DFT results

DFT (LDA) predicts that CsTaOI3Br (space group P1) has a calculated direct band gap of 0.979 eV.
BLYP predicts that TiGeO4 (space group No. 113) has a calculated direct band gap of 1.410 eV.
M06-2X gives TiSi2C3 (space group No. 156) (under an applied pressure of 10 GPa) a calculated direct band gap of 4.135 eV.
r²SCAN+SOC gives KIn3Br4 (space group Cmmm) a calculated direct band gap of 1.631 eV.
hybrid DFT (HSE06) gives SnZnF6 (space group No. 149) a calculated direct band gap of 6.510 eV.
hybrid DFT (HSE06) gives B3N2As (space group No. 155) a calculated direct band gap of 2.502 eV.
evGW0@r²SCAN gives BiSr2SbO6 (space group No. 148) (under an applied pressure of 8 GPa) a calculated direct band gap of 4.743 eV.
LDA (VWN) gives TlYSSe (space group No. 187) a calculated direct band gap of 2.199 eV.
HISS+SOC predicts that BaIn2TeSe3 (space group C2) (-1% biaxial strain in the (100) plane) has a calculated direct band gap of 2.828 eV.
N12-SX predicts that InBrCl2 (space group No. 1) has a calculated direct band gap of 4.468 eV.
HSE06+D3(BJ) predicts that SnIn2Si3O11 (space group No. 1) has a calculated direct band gap of 4.130 eV, a hole effective mass mh* harmonically averaged over directions of 4.927 m_e, a polycrystalline shear modulus in the Voigt-Reuss-Hill approximation of 32.34 GPa, a Young's modulus (Voigt–Reuss–Hill average) of 81.70 GPa and a νH of 0.263.
PBEsol0 predicts that Ag2HgSnS2Se2 (space group Fmm2) has a calculated direct band gap of 1.109 eV.
HISS predicts that MgPb3S3Se (space group No. 160) has a calculated direct band gap of 1.321 eV.
AM05 predicts that Cs2LiScCl6 (space group Fm-3m) (at 1 GPa) has a calculated direct band gap of 3.780 eV.
hybrid DFT (HSE06) gives Al3P2Sb (space group No. 119) ((001) plane strained biaxially by -1%) a calculated direct band gap of 1.884 eV.
hybrid DFT (HSE06) gives YInSc2N4 (space group No. 99) a calculated direct band gap of 1.421 eV.